compound & functional & mass that the first step gives off as H2 [%] \\
\hline
beta-AlLiH4 & DFT-r2SCAN & 5.31 \\